TaZrSi2 (#11), -1.6% uniaxial deformation along [001]; PET-OMAD-S (machine-learned potential); volume 15.9 Å³/atom